Computed values

Formula, Space group, Functional, Optical permittivity ε_opt, Frequency of the lowest-lying optic mode at the zone centre [cm⁻¹], Wavenumber of the highest vibrational mode at the Brillouin zone center with TO–LO splitting [cm⁻¹]
Y2CaO4, Fd-3m, PBE0, 3.28, 97, 595